rev-vdW-DF2 predicts that Ru_{Mg} in anti-bixbyite Mg3N2 (substituted fraction x = 1/24) (remark: doubtful: it includes the strain energy of another functional's geometry) has an energy of substitution of 4.55 eV.
mBEEF predicts that Ca_{La} in tetragonal LaVO4 (substituted fraction x = 1/6) (remark: doubtful: it includes the strain energy of another functional's geometry) has an energy of substitution of 4.63 eV.
BEEF-vdW predicts that Te_{Sb} in Ga4P3Sb (Amm2, no. 38) (substituted fraction x = 1/4) has an energy of substitution of 0.11 eV.
r2SCAN meta-GGA gives As_{Te} in Cu2ZnSnSe3Te (Cm, no. 8) (substituted fraction x = 1/4) an energy of substitution of 0.55 eV.
r2SCAN meta-GGA predicts that Pd substituting for Pt in VRuFePt (Pmmm) (1 in 8) (remark: doubtful) has an energy of substitution of 0.70 eV.
r2SCAN meta-GGA predicts that Pb_{Sb} in Ti7Nb3Ga3Sb3 (P-62m, no. 189) (substituted fraction x = 1/6) has an energy of substitution of 1.31 eV.
r2SCAN meta-GGA predicts that Cd substituting for In (site 2 of 4) in In7AsSb6 (I-4m2) (1 in 14) has an energy of substitution of 0.66 eV.
PET-OMat-S (machine-learned potential) predicts that Ag_{Cd} in α-UCdO4 (substituted fraction x = 1/4) has an energy of substitution of 2.55 eV.
rev-vdW-DF2 gives Si substituting for As (9-fold site) in SrRh6As4 (P-6m2) (1 in 12) (remark: doubtful: it includes the strain energy of another functional's geometry) an energy of substitution of -1.39 eV.
PET-OMAD-S (machine-learned potential) gives Sn_{Ta} in TaPd2 (Immm, no. 71) (substituted fraction x = 1/9) an energy of substitution of 0.30 eV.
SG4 gives Sn substituting for Au in Nb3Au2 (I4/mmm) (1 in 10) an energy of substitution of 0.15 eV.
r2SCAN meta-GGA gives Ta substituting for Hf in Hf2Zr3TiN6 (C2/m) (1 in 6) (remark: doubtful) an energy of substitution of 1.64 eV.
r2SCAN+rVV10 gives Ca_{Sr} (14-fold site) in Sr5Bi2O2 (P4/mmm, no. 123) (substituted fraction x = 1/20) an energy of substitution of -0.18 eV.
r2SCAN meta-GGA predicts that Sn_{As} (5-fold site) in La2Pd4As3Te (C222, no. 21) (substituted fraction x = 1/9) has an energy of substitution of 0.29 eV.
vdW-DF-cx predicts that Re_{Lu} in LuVO4 (C2/c, no. 15) (substituted fraction x = 1/4) (remark: doubtful: it includes the strain energy of another functional's geometry) has an energy of substitution of 9.38 eV.
SCAN+rVV10 predicts that Br substituting for O in rhombohedral LaAlO3 (R-3c) (1 in 24) (remark: doubtful: it includes the strain energy of another functional's geometry) has an energy of substitution of 9.43 eV.